Calculated properties

compound & symmetry & case & theory & remark & result \\
\hline
unpassivated GaN(10-10) surface & - & etch step CH3F(g) → CH3 (on 1 N) + F (on 1 Ga) (CH3F breaking its C-F bond), 0.99 nm² slab model & transition-state theory on rev-vdW-DF2//r2SCAN+rVV10 & not checked against measurements & log10(r/s⁻¹) for barrier crossing per vacant site from the gas at 1 Torr and 25 °C -7.7; log10(r/s⁻¹) for barrier crossing per vacant site from the gas at 1 Torr and 250 °C -3.3; log10(r/s⁻¹) for barrier crossing per vacant site from the gas at 1 Torr and 600 °C -0.6; log10 of the rate constant in s⁻¹ for reaction from the adsorbed state at 25 °C -5.8; log10 of the rate constant in s⁻¹ for reaction from the adsorbed state at 250 °C 2.0; log10 of the rate constant in s⁻¹ for reaction from the adsorbed state at 600 °C 6.2 \\
surface reaction Ta(CH$_{3}$O)$_{3}$(NH$_{3}$)* → Ta(CH$_{3}$O)$_{3}$* + NH$_{3}$* on the N termination of ε-phase TaN(10-11) & - & - & optB88-vdW//rev-vdW-DF2 & the same calculation in rev-vdW-DF2 missed its lab check & reaction barrier measured from the adsorbed reactant 0.91 eV \\
Hf$_{3}$Ni$_{7}$ & P-1 & r2SCAN-relaxed structure, a < b < c & HSE06 hybrid DFT & - & Fermi velocity averaged over the Fermi surface 3.12 ×10⁵ m/s \\
pair of neutral Sc and Rb atoms in vacuum & - & lowest state identified, spin-unrestricted SCF & scalar-relativistic r2SCAN & - & net unpaired electron count at an internuclear distance of 1.3 Å 2; net unpaired electron count at an internuclear distance of 1.4 Å 2; net unpaired electron count at an internuclear distance of 1.5 Å 2; net unpaired electron count at an internuclear distance of 1.6 Å 2; net unpaired electron count at an internuclear distance of 1.8 Å 2; net unpaired electron count at an internuclear distance of 2 Å 2 \\
short-circuited Au(001)/KNbO$_{3}$(001)/Au(001) capacitor with a tetragonal P4mm film & - & 17 cation planes thick, ending in NbO2, fcc Au strained to fit the film, abrupt single-domain model & LDA on r2SCAN+rVV10 geometries & not checked against measurements; sensitive to the k-mesh; carriers spilled into the film in r2SCAN+rVV10, so barriers and fields reflect a pinned band edge, not the interface & electric field in the film perpendicular to the interfaces (positive in the polarisation direction) -0.1 MV/cm \\
elementary step SiFN(CH$_{3}$)$_{2}$* → N(CH$_{3}$)$_{2}$* + SiF* on CoSi(100) with mixed Co/Si termination & - & - & harmonic transition-state theory on r2SCAN+rVV10//rev-vdW-DF2 & the same calculation in rev-vdW-DF2 missed its lab check on barriers; the slab's lower magnetic state isn't used & log10(k$_{f}$/s⁻¹) at 200 °C 1.7; log10(k$_{f}$/s⁻¹) at 300 °C 3.8; log10(k$_{f}$/s⁻¹) at 400 °C 5.2; log10 k$_{b}$ (s⁻¹ per site, unit coverages) at 300 °C 6.7 \\
HfO$_{2}$(001) (monoclinic, hydroxylated, bridging OH at 7.6 nm⁻²) & - & C atom (in C6H16HfN2; bonded to 2 H, N and C; one of 2 alike) of the adsorbed product of the step O-H* + O-Hf(NEtMe)3* → (O)2Hf(NEtMe)2* + HNEtMe (earlier: Hf(NEtMe)4 binds at O-H and loses NEtMe as HNEtMe), adsorbate coverage of 0.95 per nm² & HSE06 ΔSCF on r2SCAN+rVV10 geometries & not checked against measurements; the product may have lower forms & carbon 1s core-electron binding energy shift (ΔCEBE) from C bonded to 2 H, N and C in gaseous tetrakis(ethylmethylamino)hafnium -0.06 eV \\
gaseous Zr(NEt2)2⁻ & - & doublet, anion of: bis(diethylamido)zirconium & ωB97X-D3(BJ) & - & Zr–N interatomic distance (central atom to ligand) 2.073 Å; N–Zr–N angle 131 deg \\
borophosphosilicate glass with three B and two P to 14 Si (modelled as Si28B6P4O75) & - & one Cl2 molecule, at one cell's lowest site, centred 3 Å from the nearest atom of the undisturbed glass, closest contact Cl to O 2.94 Å & rev-vdW-DF2 on r2SCAN+rVV10 geometries & not checked against measurements; the glass is a bond-switching model & gas insertion energy E$_{ins}$ (w.r.t. the free gas, negative for binding) -0.55 eV \\
WAl$_{5}$ & P6$_{3}$22 & - & rev-vdW-DF2 & - & enthalpy of formation at 298 K (harmonic approximation) -0.149 eV atom⁻¹ \\
a shorted capacitor of wurtzite Al0.67Sc0.33N (0001) between Mo(110) electrodes & - & 8 cation planes thick, ordered alloy with zigzag chains of the rarer cation, bcc Mo strained to fit the film, abrupt single-domain model, with 1 N added for each outermost cation at its top interface, polarized toward the top interface, planes counted from the interface that the polarization points away from & r2SCAN+rVV10 & not checked against measurements & mean cation Bader charge q$_{Bader}$ in cation plane 1 2.18 e; mean cation Bader charge q$_{Bader}$ in cation plane 2 2.22 e; mean cation Bader charge q$_{Bader}$ in cation plane 3 2.22 e; mean cation Bader charge q$_{Bader}$ in cation plane 4 2.22 e; mean cation Bader charge q$_{Bader}$ in cation plane 5 2.22 e; mean cation Bader charge q$_{Bader}$ in cation plane 6 2.22 e \\
Si4O5N2 on Si(001) & - & Si dangling bond (backed by three Si, a centre of the Pb family) with N in place of the Si near the interface, 0.9 Å into the Si from interface 1 & r2SCAN meta-GGA & one site in one model; shallow levels aren't counted & q for all E$_{F}$ within the Si band gap 0.00 e \\